LDA gives Cu3AgBr4Cl4 (C2/m) (remark: doubtful) a ΔE_mix vs. P2/m AgBrCl and P2/m CuBrCl of 6.348 meV per atom.